Calculations on SnHf2GeO8 [Cmm2] with MACE-MPA-0 (machine-learned potential) yield an enthalpy of formation of -2.7 eV/atom.
With DFT (LDA), we obtain for SnMg5O6 [Cm] (remark: doubtful: it includes the strain energy of another functional's geometry) an enthalpy of formation of -2.6 eV/atom.
Calculations on CuCoAl2 [P4/mmm] with DFT-PBEsol yield an enthalpy of formation of -0.4 eV/atom.
Calculations on NbTaCN [Pmm2] with DFT-PBE yield an enthalpy of formation of -0.7 eV/atom.
With MACE-MPA-0 (machine-learned potential), we obtain for FeBNP [P-6m2] (remark: not the ground state; doubtful: it includes the strain energy of another functional's geometry) an enthalpy of formation of 0.1 eV/atom.
With DFT-PBE, we obtain for NbScCa2O6 [I4/m] (remark: doubtful: it includes the strain energy of another functional's geometry) an enthalpy of formation of -3.1 eV/atom.
Calculations on NaLi3Se2 [Cmme] with DFT-PBE (remark: doubtful: it includes the strain energy of another functional's geometry) yield an enthalpy of formation of -0.9 eV/atom.
Calculations on Pb2Si4C3Ge3 [P3m1] with DFT (LDA) (remark: doubtful: it includes the strain energy of another functional's geometry) yield an enthalpy of formation of 0.2 eV/atom.
Calculations on copper aluminum dioxide (CuAlO2) [P3m1] with DFT-PBE yield an enthalpy of formation of -1.6 eV/atom.
Calculations on B2 NiTi [Pm-3m] with rSCAN (remark: doubtful: it includes the strain energy of another functional's geometry) yield an enthalpy of formation of -0.3 eV/atom. Experimentally, it has a formation enthalpy of -15.9 kcal/mol (CsCl type, 298 K).
With r²SCAN+D3(BJ), we obtain for GaInS2 [R3m] (remark: doubtful: it includes the strain energy of another functional's geometry) an enthalpy of formation of -0.8 eV/atom.
Calculations on sodalite-type Al6Cd4O12S with DFT-PBE yield an enthalpy of formation of -2.3 eV/atom.
Calculations on TiHfCs2Br6 [P-3m1] with PET-OMat-S (machine-learned potential) yield an enthalpy of formation of -1.5 eV/atom.
With revTPSS, we obtain for AgNi [Cmmm] (remark: doubtful: it includes the strain energy of another functional's geometry) an enthalpy of formation of 0.3 eV/atom.
With PET-OMat-S (machine-learned potential), we obtain for dichromium tritelluride (Cr2Te3) [P-31c] an enthalpy of formation of -0.2 eV/atom.
With DFT-PBEsol, we obtain for HfHgCO [P3m1] an enthalpy of formation of -0.6 eV/atom.
Calculations on MoTaSe4 [P-6m2] with PBE+D3(BJ) yield an enthalpy of formation of -0.7 eV/atom.
Calculations on Sc2YN3 [P-3m1] with DFT-PBEsol yield an enthalpy of formation of -2.0 eV/atom.
Calculations on SnSiO4 [Cmmm] with DFT-PBEsol yield an enthalpy of formation of -2.2 eV/atom.
With DFT (LDA), we obtain for PtVS4 [P2/m] (remark: doubtful: it includes the strain energy of another functional's geometry) an enthalpy of formation of -0.7 eV/atom.
Calculations on Ta2ScLaO8 [I-4] with WC (remark: doubtful: it includes the strain energy of another functional's geometry) yield an enthalpy of formation of -3.2 eV/atom.
With RPBE, we obtain for RuHf2N3 [I4/mmm] (remark: doubtful: it includes the strain energy of another functional's geometry) an enthalpy of formation of -0.9 eV/atom.
With r²SCAN+SOC, we obtain for LiCaGa [P-6m2] an enthalpy of formation of -0.3 eV/atom.
Calculations on strontium iron arsenide (SrFe2As2) [I4/mmm] with DFT-PBEsol yield an enthalpy of formation of -0.6 eV/atom.